Calculated properties

B3LYP gives Zr2GeSi3O12 [P2] (remark: doubtful: it includes the strain energy of another functional's geometry) a mixing enthalpy with respect to P2 GeSiO4 and P2 ZrSiO4 of -25.28 meV/atom.
rVV10 predicts that ZrGe2Si3O12 [P1] (remark: doubtful: it includes the strain energy of another functional's geometry) has a mixing enthalpy with respect to P2 GeSiO4 and P2 ZrSiO4 of -0.485 meV/atom.